Computed values

| formula | symmetry | case | functional | result |
|---|---|---|---|---|
| CrIn2ScO6 | R3 | Ga-on-In substitution (site 2 of 2), 1 in 8 | DFT-r2SCAN | energy of substitution -0.2 eV |
| Cu4MgCa2Si3 | C222 | - | DFT-HSE06 | average DOS within approximately ±0.4 eV of the Fermi level 0.320 states/eV per atom |